Calculated properties

[r2SCAN] amorphous form of InGaZnO4, Ga atom (bonded to 4 O; 3.84 Å from the defect) at interstitial H (charge -1; as H on metal; nearest metals In at 1.8 Å, In at 2.0 Å, Ga at 3.0 Å, Ga at 3.0 Å and In at 3.1 Å) (remark: such values missed their lab check; a learned potential made the glass; usually not the lowest form at this charge; includes a lasting rearrangement of the glass): quadrupole coupling C_Q of ⁷¹Ga = 8.4 MHz, field-gradient asymmetry η = 0.78
[LAK on r²SCAN geometries] amorphous Ga2O3, Ga atom (with a share of the trapped electrons; neighbours O at 1.92, 1.95 and 1.97 Å; nearest metal Ga at 2.36 Å; 2.71 Å from the defect) at an O vacancy holding one H (charge -1; as H on metal; the missing O was bonded to 3 Ga; nearest metals Ga at 1.7 Å, Ga at 1.9 Å, Ga at 2.2 Å, Ga at 2.7 Å and Ga at 3.2 Å) (remark: such values missed their lab check; a learned potential made the glass; metals trap two of the electrons, and in HSE06 such forms are almost never as stable as charge +1; the sign means little, as η is near 1): quadrupole coupling C_Q of ⁷¹Ga = -20.1 MHz, field-gradient asymmetry η = 0.98
[HSE06 on r²SCAN geometries] amorphous In-Ga-Zn-O (In:Ga:Zn = 1:3:2), Ga atom (bonded to 4 O; 3.85 Å from the defect) at an O vacancy (charge 0; the missing O was bonded to 2 Ga and 1 Zn; nearest metals Ga at 1.5 Å, Ga at 1.8 Å, Zn at 2.7 Å, Ga at 3.4 Å and Zn at 3.5 Å) (remark: such values missed their lab check; a learned potential made the glass): quadrupole coupling C_Q of ⁷¹Ga = -18.4 MHz